Computed values

Crystal & Space group & Case & Functional & Remark & Result & expt. \\
\hline
Rh & Fm-3m & cleavage through a sheet of V on Rh sites in the (111) plane, 4.0 V per nm² or 1 per 4 primitive cells of the plane, neutral cell, cut between atomic planes 2.19 Å apart, with V on the relaxed surface after cleaving & r2SCAN meta-GGA & r2SCAN probably overstates the clean faces' magnetism & WF (of the face with V) 5.00 eV & - \\
TiN & Fm-3m & cleavage along a (100) plane doped with Si at Ti sites, areal density of Si 2.79 per nm² (1 every 4 planar primitive cells), neutral cell, cleaved between layers 2.12 Å apart with Ti and N outermost on each face, Si on the surface after separation and relaxation & r2SCAN meta-GGA & - & WF (of the face with Si) 2.98 eV & - \\
Ru & P63/mmc & cleavage along a (0001) plane doped with Cr at Ru sites, 3.95 Cr atoms/nm² (1 per 4 primitive surface cells), charge-neutral supercell, cleaved between atomic layers 2.13 Å apart, Cr on the relaxed cleavage surface & r2SCAN meta-GGA & r2SCAN probably overstates the clean faces' magnetism & WF (of the face with Cr) 4.82 eV & - \\
one-atom-thick Ru film lattice-matched to Pt(111) & - & - & r2SCAN+rVV10 & the slab's magnetism may be an artefact; the added element's arrangement is assumed & WF 5.28 eV & - \\
Si & P63/mmc & (10-10) surface plane, hexagonal-diamond structure, 19.9 Å slab, relaxed in the 1×1 cell, cut between atomic planes 2.21 Å apart & r2SCAN meta-GGA & - & WF 4.77 eV & Si (Fd-3m): work function 4.85 eV (p-type) \\
Cu & Fm-3m & cleavage along a (100) plane doped with Ga at Cu sites, 3.92 Ga atoms/nm² (1 per 4 primitive surface cells), charge-neutral supercell, cleaved between atomic layers 1.79 Å apart, Ga on the relaxed cleavage surface & r2SCAN meta-GGA & - & WF (of the face with Ga) 4.54 eV & - \\
Co & Fm-3m & (132) surface, unreconstructed, vicinal to (111) & DFT (PBEsol) & not checked against measurements & WF 4.50 eV & Co (fcc, Fm-3m): work function 5 eV \\
Ir & Fm-3m & cleavage through a sheet of Pd on Ir sites in the (111) plane, 3.91 Pd per nm² or 1 per 4 primitive cells of the plane, neutral cell, cut between atomic planes 2.22 Å apart, with Pd on the relaxed surface after cleaving & r2SCAN meta-GGA & - & WF (of the face with Pd) 5.44 eV & - \\